DFT results

hydroxylated α-cristobalite SiO2(101) (single silanols, 4.9 OH/nm²), band of the Si-O stretch of OH bonded to Si (mixed with the bend of OH bonded to Si; motion of the slab's own bonds; the lower in wavenumber of 2 such; 2 modes per cell) at the reacting site before the step O-MoOCl3* + H2O → O-MoOCl2(OH)* + HCl (earlier: MoOCl4 binds at O-H and loses Cl as HCl), 1.6 nm² cell by rev-vdW-DF2 (remark: such values missed their lab check in r2SCAN+rVV10; less sure, as it couples to atoms that were held) -> mean harmonic wavenumber weighted by IR intensity 863 cm⁻¹